Simulation summary

DFT-r2SCAN gives Gd3Si2O6Cl5 (C2/m) a formation energy of -3.05 eV per atom.
G0W0@r2SCAN gives CsGaSi3P4 (P21/m) (atoms: as cut) a computed band gap by G0W0 of 2.42 eV.
DFT-r2SCAN predicts that Ba2B2O5 (barium pyroborate) (Pbcn) has a shear modulus of 40 GPa and a Young's modulus of 103 GPa.
DFT-r2SCAN gives NaZr3O2N2 (R-3m) a magnetic moment of 0.00 μB per atom.
DFT-r2SCAN gives LiScRuTe (F-43m) a formation energy of -0.31 eV per atom.
DFT-PBEsol gives VCoB3(151) surface (Cmcm) (treated as non-magnetic) a surface energy of 2.98 J/m².
a fit to the RPA's screening (on r2SCAN's bands) predicts that B6O3N4 (P31m) has an inverse range of the screening of 1.38 Å⁻¹.
DFT-r2SCAN gives the (110) surface of YOsIr (Imma) a work function of 3.84 eV.
r2SCAN for the defects, against the other code's G0W0 band edges predicts that cubic K2Sn2O3 has a p-type doping limit above G0W0's valence-band top of -0.37 eV and a n-type doping limit below G0W0's conduction-band bottom of 0.16 eV.
the study of a defect (r2SCAN, against HSE06's band edges) predicts that H_i in Ga3AlSbAs3 (Pmm2) has a defect's formation energy in mid-gap, under the growth that favours it of 1.93 eV.
DFT-r2SCAN predicts that MnZrO4 (P2/c) has a density of 5.66 g/cm³, an energy above competing phases of 45 meV/atom and a cohesive energy of 6.21 eV/atom.
r2SCAN+rVV10 predicts that Sr8Zn4Ta3SbO20F4 (P-1) has a formation energy of -3.00 eV per atom.
DFT-r2SCAN predicts that KAgF2 (R-3m) has a computed band gap of 2.24 eV.
the study of a defect (r2SCAN, against HSE06's band edges, with one trapped carrier's self-interaction removed) gives H_i in La6MoO12 (R-3) a defect's formation energy in mid-gap, under the growth that favours it of -0.22 eV.
DFT-r2SCAN gives TaNi2Pt(111) surface (I4/mmm) (treated as non-magnetic) a work function of 4.60 eV.
DFT-r2SCAN gives MgZr12TlC6Te4 (P-6) a bulk modulus of 126 GPa.
DFT-r2SCAN predicts that Mo2SiO6(310) surface (Pbcn) has a surface energy of 1.57 J/m².
r2SCAN+U gives ZnPtV2O8 (C2/m) a computed least direct gap of 2.31 eV.
r2SCAN+U, scaled to measurement gives LiMgZnBeScSe5 (P1) (ion: Mn2+) an energy of Mn²⁺'s emission from r2SCAN+U of 1.78 eV.
DFT-PBEsol gives Sc2Zr3MoN6 (C2/m) a density of 6.72 g/cm³, an energy above competing phases of 29 meV/atom and a states at Fermi level of 0.28 per eV per atom.
HSE06+D3 gives Sb2Te2S (R-3m) a magnetic moment of 0.00 μB per atom.
DFT-r2SCAN gives NbTcOsAl (F-43m) a density of 11.34 g/cm³, an energy above competing phases of 17 meV/atom, a cohesive energy of 6.60 eV/atom and a states at Fermi level of 0.75 per eV per atom.
DFT-r2SCAN gives TaW2Mo (C2/m) a magnetic moment of 0.00 μB per atom.
DFT-r2SCAN predicts that rhombohedral Mn5Al8(01-12) surface has a surface energy of 1.59 J/m².